Q: What does harmonic transition-state theory on r2SCAN+rVV10//rev-vdW-DF2 give for the reaction Si3H8* + Br* → SiH3SiH2SiH2* + HBr* on Si-terminated TaSi2(10-12) (remark: the same calculation in rev-vdW-DF2 missed its lab check on barriers)?
A: The base-10 logarithm of the per-site forward rate constant in s⁻¹ at 200 °C and unit coverages is -3.6, the base-10 logarithm of the per-site forward rate constant in s⁻¹ at 300 °C and unit coverages is -0.4, the base-10 logarithm of the per-site forward rate constant in s⁻¹ at 400 °C and unit coverages is 1.8 and the log10 of the site-normalized backward rate constant in s⁻¹ at unit coverages, 300 °C is 4.6.

Task: estimate the harmonic transition-state theory on optB88-vdW//rev-vdW-DF2 result for SiH₃F(ads) → SiH₃(ads) + F(ads) on C54-TiSi₂(131) (Si/Ti termination, a < b < c) (remark: the same calculation in rev-vdW-DF2 missed its lab check on barriers).
Answer: log10 of the forward rate constant in s⁻¹ at 200 °C 10.9, log10 of the forward rate constant in s⁻¹ at 300 °C 11.2, log10 of the forward rate constant in s⁻¹ at 400 °C 11.4, log10 of the site-normalized backward rate constant in s⁻¹ at unit coverages, 300 °C 1.8 and log10 of the reaction probability per gas-surface collision at 300 °C 0.0

Task: estimate the harmonic transition-state theory on RPBE//rev-vdW-DF2 result for H–I bond cleavage in adsorbed HI, leaving H* and I*, on tetragonal MoSi₂(112) with Si termination.
Answer: log10 of the forward rate constant in s⁻¹ at 200 °C 11.0, log10 of the forward rate constant in s⁻¹ at 300 °C 11.1, log10 of the forward rate constant in s⁻¹ at 400 °C 11.3, log10 of the site-normalized backward rate constant in s⁻¹ at unit coverages, 300 °C -3.7 and log10 of the reaction probability per gas-surface collision at 300 °C -4.2

Task: estimate the harmonic transition-state theory on optB88-vdW//rev-vdW-DF2 result for the reaction Ni(EtCp)2* → Ni(EtCp)* + (EtCp)* on Si-terminated NiSi2(111) (remark: the same calculation in rev-vdW-DF2 missed its lab check on barriers; the path may rise further; only an estimate, as no saddle converged).
Answer: log10 of the forward rate constant in s⁻¹ at 200 °C 6.1, log10 of the forward rate constant in s⁻¹ at 300 °C 7.3, log10 of the forward rate constant in s⁻¹ at 400 °C 8.3, log10 of the site-normalized backward rate constant in s⁻¹ at unit coverages, 300 °C -9.4 and log10 of the reaction probability per gas-surface collision at 300 °C 0.0

Q: What does harmonic transition-state theory on RPBE//rev-vdW-DF2 give for the transfer of one bromine atom from adsorbed Mo(NH₃)Br₂ to the Mo/N-terminated β-Mo₂N(001) surface to leave adsorbed Mo(NH₃)Br?
A: The log10 of the forward rate constant in s⁻¹ at 200 °C is 6.6, the log10 of the forward rate constant in s⁻¹ at 300 °C is 7.7, the log10 of the forward rate constant in s⁻¹ at 400 °C is 8.5 and the log10 of the site-normalized backward rate constant in s⁻¹ at unit coverages, 300 °C is 8.5.

Q: What does harmonic transition-state theory on rev-vdW-DF2 give for COOH* → CO₂* + H* on the Sc/Si-terminated ScSi(010) surface (lattice constants c < a < b) (remark: this method missed its lab check on barriers; the program warned about an electronic state)?
A: The log10 of the forward rate constant in s⁻¹ at 200 °C is 5.1, the log10 of the forward rate constant in s⁻¹ at 300 °C is 6.4, the log10 of the forward rate constant in s⁻¹ at 400 °C is 7.3 and the log10 of the site-normalized backward rate constant in s⁻¹ at unit coverages, 300 °C is -5.4.

Task: estimate the harmonic transition-state theory on r2SCAN+rVV10//rev-vdW-DF2 result for the loss of one H atom from adsorbed Mo(C₂H₅)I₃ to the Mo(110) surface, leaving Mo(C₂H₄)I₃* and H* (remark: the same calculation in rev-vdW-DF2 missed its lab check on barriers).
Answer: log10 of the forward rate constant in s⁻¹ at 200 °C 7.1, log10 of the forward rate constant in s⁻¹ at 300 °C 8.0, log10 of the forward rate constant in s⁻¹ at 400 °C 8.7 and log10 of the site-normalized backward rate constant in s⁻¹ at unit coverages, 300 °C 0.5

Task: estimate the harmonic transition-state theory on r2SCAN+rVV10//rev-vdW-DF2 result for the reaction Ni(iPr-amd)2* + H* → Ni(iPr-amd)* + HiPr-amd* on Al/Ni-terminated NiAl(110) (HiPr-amd: N,N'-diisopropylacetamidine, iPr-amd: N,N'-diisopropylacetamidinate) (remark: the same calculation in rev-vdW-DF2 missed its lab check on barriers; the saddle is only one stage's, and another may be higher; DFT didn't follow the whole path).
Answer: base-10 logarithm of the per-site forward rate constant in s⁻¹ at 200 °C and unit coverages 6.1, base-10 logarithm of the per-site forward rate constant in s⁻¹ at 300 °C and unit coverages 7.3, base-10 logarithm of the per-site forward rate constant in s⁻¹ at 400 °C and unit coverages 8.1 and log10 of the site-normalized backward rate constant in s⁻¹ at unit coverages, 300 °C -1.7

Task: estimate the harmonic transition-state theory on r2SCAN+rVV10//rev-vdW-DF2 result for the reaction Al(CH3CH(CH2)CH3)2I* → Al(CH3CH(CH2)CH3)I* + CH3CH(CH2)CH3* on Al-terminated θ-CuAl2(001) (remark: the same calculation in rev-vdW-DF2 missed its lab check on barriers; an earlier saddle may be higher; no saddle was found on the path).
Answer: log10 of the forward rate constant in s⁻¹ at 200 °C 8.8, log10 of the forward rate constant in s⁻¹ at 300 °C 9.6, log10 of the forward rate constant in s⁻¹ at 400 °C 10.3, log10 of the site-normalized backward rate constant in s⁻¹ at unit coverages, 300 °C 8.8 and log10 of the reaction probability per gas-surface collision at 300 °C 0.0

Q: What does harmonic transition-state theory on optB88-vdW//rev-vdW-DF2 give for the reaction CH3CH2C* → CH3CHC* + H* on Al/Sc-terminated Al3Sc(111) (remark: the same calculation in rev-vdW-DF2 missed its lab check on barriers)?
A: The log10 of the forward rate constant in s⁻¹ at 200 °C is 9.1, the log10 of the forward rate constant in s⁻¹ at 300 °C is 9.8, the log10 of the forward rate constant in s⁻¹ at 400 °C is 10.4 and the log10 of the site-normalized backward rate constant in s⁻¹ at unit coverages, 300 °C is 5.5.

Q: What does harmonic transition-state theory on optB88-vdW//rev-vdW-DF2 give for the reaction CHCHCHCC* → CHCHCH* + C2* on Al-terminated RuAl(100) (remark: the same calculation in rev-vdW-DF2 missed its lab check on barriers; the barrier may be too low, as DFT didn't follow the whole path)?
A: The log10 of the forward rate constant in s⁻¹ at 200 °C is 2.5, the log10 of the forward rate constant in s⁻¹ at 300 °C is 4.5, the log10 of the forward rate constant in s⁻¹ at 400 °C is 5.8 and the log10 of the site-normalized backward rate constant in s⁻¹ at unit coverages, 300 °C is 5.1.

Task: estimate the harmonic transition-state theory on rev-vdW-DF2 result for CH₃NH₂* dissociation into CH₃* and NH₂* on the Al/Co-terminated CoAl(110) surface (remark: this method missed its lab check on barriers).
Answer: log10 of the forward rate constant in s⁻¹ at 200 °C -7.0, log10 of the forward rate constant in s⁻¹ at 300 °C -3.4, log10 of the forward rate constant in s⁻¹ at 400 °C -0.9, log10 of the site-normalized backward rate constant in s⁻¹ at unit coverages, 300 °C -7.9 and log10 of the reaction probability per gas-surface collision at 300 °C -11.2

Task: estimate the harmonic transition-state theory on rev-vdW-DF2 result for the reaction Si2H6* → SiH3SiH2* + H* on Co/Si-terminated CoSi(100) (remark: this method missed its lab check on barriers; the barrier may be too low, as DFT didn't follow the whole path; it probably has a faster way to split).
Answer: log10 of the forward rate constant in s⁻¹ at 200 °C 11.2, log10 of the forward rate constant in s⁻¹ at 300 °C 11.6, log10 of the forward rate constant in s⁻¹ at 400 °C 11.8, log10 of the site-normalized backward rate constant in s⁻¹ at unit coverages, 300 °C 7.6 and log10 of the reaction probability per gas-surface collision at 300 °C 0.0

Task: estimate the harmonic transition-state theory on r2SCAN+rVV10//rev-vdW-DF2 result for the reaction CH3CH(CH3)NCHC* → CH3C(CH3)NCHC* + H* on Si-terminated CoSi2(111) (remark: the same calculation in rev-vdW-DF2 missed its lab check on barriers).
Answer: log10 of the forward rate constant in s⁻¹ at 200 °C 1.2, log10 of the forward rate constant in s⁻¹ at 300 °C 3.2, log10 of the forward rate constant in s⁻¹ at 400 °C 4.6 and log10 of the site-normalized backward rate constant in s⁻¹ at unit coverages, 300 °C 4.7

Q: What does harmonic transition-state theory on r2SCAN+rVV10//rev-vdW-DF2 give for the reaction Si(CH3)(OC(CF3)(CHC(CF3)(O)))* → hfac* + SiCH3* on Ir(111) (hfac: hexafluoroacetylacetonate) (remark: the same calculation in rev-vdW-DF2 missed its lab check on barriers)?
A: The log10 of the forward rate constant in s⁻¹ at 200 °C is 6.1, the log10 of the forward rate constant in s⁻¹ at 300 °C is 7.4, the log10 of the forward rate constant in s⁻¹ at 400 °C is 8.4 and the log10 of the site-normalized backward rate constant in s⁻¹ at unit coverages, 300 °C is 8.8.

Task: estimate the harmonic transition-state theory on optB88-vdW//rev-vdW-DF2 result for the reaction RuCp2* → Ru(Cp)* + (Cp)* on Ru(0001) precovered with 5.0 O per nm² (in-plane cell area 1.59 nm²) (remark: the same calculation in rev-vdW-DF2 missed its lab check on clean surfaces' barriers; DFT didn't follow the whole path; may be too fast, as any rise to the separated fragments isn't counted).
Answer: log10 of the forward rate constant in s⁻¹ at 200 °C -2.5, log10 of the forward rate constant in s⁻¹ at 300 °C 0.0, log10 of the forward rate constant in s⁻¹ at 400 °C 1.8 and log10(s_r) at 300 °C, with s_r the reactive sticking coefficient without blocking by the layer -6.9

Task: estimate the harmonic transition-state theory on RPBE//rev-vdW-DF2 result for the reaction H2* → 2 H* on Si-terminated TiSi(210) (axes b < c < a).
Answer: log10 of the forward rate constant in s⁻¹ at 200 °C 6.7, log10 of the forward rate constant in s⁻¹ at 300 °C 7.8, log10 of the forward rate constant in s⁻¹ at 400 °C 8.6, log10 of the site-normalized backward rate constant in s⁻¹ at unit coverages, 300 °C 8.0 and log10 of the reaction probability per gas-surface collision at 300 °C -6.0

Task: estimate the harmonic transition-state theory on r2SCAN+rVV10//rev-vdW-DF2 result for the reaction AlH(Cp)* → AlH* + (Cp)* on Al-terminated Al3Ta(110) (remark: the same calculation in rev-vdW-DF2 missed its lab check on barriers; the saddle has no imaginary mode on a rigid slab).
Answer: log10 of the forward rate constant in s⁻¹ at 200 °C 4.7, log10 of the forward rate constant in s⁻¹ at 300 °C 6.1, log10 of the forward rate constant in s⁻¹ at 400 °C 7.1 and log10 of the site-normalized backward rate constant in s⁻¹ at unit coverages, 300 °C 12.4

Task: estimate the harmonic transition-state theory on optB88-vdW//rev-vdW-DF2 result for the reaction Ir(Me-amd)(CO)2* → Ir(CO)2* + Me-amd* on Si-terminated IrSi(011) (axes b < a < c) (Me-amd: N,N'-dimethylacetamidinate) (remark: the same calculation in rev-vdW-DF2 missed its lab check on barriers).
Answer: log10 of the forward rate constant in s⁻¹ at 200 °C 10.3, log10 of the forward rate constant in s⁻¹ at 300 °C 10.7, log10 of the forward rate constant in s⁻¹ at 400 °C 11.0, log10 of the site-normalized backward rate constant in s⁻¹ at unit coverages, 300 °C 1.5 and log10 of the reaction probability per gas-surface collision at 300 °C 0.0

Q: What does harmonic transition-state theory on RPBE//rev-vdW-DF2 give for CHNH* dissociation to CNH* + H* over ε-TaN(101̄1) with N termination?
A: The log10 of the forward rate constant in s⁻¹ at 200 °C is -2.6, the log10 of the forward rate constant in s⁻¹ at 300 °C is 0.3, the log10 of the forward rate constant in s⁻¹ at 400 °C is 2.3 and the log10 of the site-normalized backward rate constant in s⁻¹ at unit coverages, 300 °C is 2.3.

Task: estimate the harmonic transition-state theory on RPBE//rev-vdW-DF2 result for the reaction of adsorbed WF with adsorbed H to give adsorbed W and adsorbed HF on the (110) surface of tungsten (remark: probably too high; only an estimate, as no saddle converged).
Answer: base-10 logarithm of the per-site forward rate constant in s⁻¹ at 200 °C and unit coverages -11.1, base-10 logarithm of the per-site forward rate constant in s⁻¹ at 300 °C and unit coverages -6.5, base-10 logarithm of the per-site forward rate constant in s⁻¹ at 400 °C and unit coverages -3.3 and log10 of the site-normalized backward rate constant in s⁻¹ at unit coverages, 300 °C 13.1

Q: What does harmonic transition-state theory on optB88-vdW//rev-vdW-DF2 give for Al(CH₃)₃* + RhCl₃* → Al(CH₃)₃Cl* + RhCl₂* on RhAl(110) (Al/Rh termination) (remark: the same calculation in rev-vdW-DF2 missed its lab check on barriers; close to its periodic image, so may depend on the cell's size; further bonds break past the saddle)?
A: The base-10 logarithm of the per-site forward rate constant in s⁻¹ at 200 °C and unit coverages is 9.2, the base-10 logarithm of the per-site forward rate constant in s⁻¹ at 300 °C and unit coverages is 9.6 and the base-10 logarithm of the per-site forward rate constant in s⁻¹ at 400 °C and unit coverages is 9.9.

Q: What does harmonic transition-state theory on r2SCAN+rVV10//rev-vdW-DF2 give for the reaction SiClN(CH3)2* → SiN(CH3)2* + Cl* on Si-terminated NbSi2(10-12) (remark: the same calculation in rev-vdW-DF2 missed its lab check on barriers)?
A: The log10 of the forward rate constant in s⁻¹ at 200 °C is 4.7, the log10 of the forward rate constant in s⁻¹ at 300 °C is 6.2, the log10 of the forward rate constant in s⁻¹ at 400 °C is 7.3 and the log10 of the site-normalized backward rate constant in s⁻¹ at unit coverages, 300 °C is 1.6.

Q: What does harmonic transition-state theory on optB88-vdW//rev-vdW-DF2 give for the reaction CH3C(N)NC(CH)O* → CH3C(N)N* + CHCO* on Cu(111) (remark: the same calculation in rev-vdW-DF2 missed its lab check on barriers)?
A: The log10 of the forward rate constant in s⁻¹ at 200 °C is 3.8, the log10 of the forward rate constant in s⁻¹ at 300 °C is 5.5, the log10 of the forward rate constant in s⁻¹ at 400 °C is 6.8 and the log10 of the site-normalized backward rate constant in s⁻¹ at unit coverages, 300 °C is 9.7.